| crystal | system | method | remark | distance from the impinging particle to its closest neighbor after 22.3 fs of simulation time [Å] |
|---|---|---|---|---|
| Ru(0001) without adsorbates | one impact of a neutral 25 eV O atom, 0° off normal, aimed 0.1 Å from the uppermost Ru, initial line of flight 0.10 Å from top Ru and 1.48 Å from Ru at depth 2.0 Å, T_sub = 0 K, depth w.r.t. the uppermost host atom (+ below, − above) | r²SCAN molecular dynamics | the pseudopotentials make the closest collision's repulsion too high; one trajectory, not a mean | 2.72 |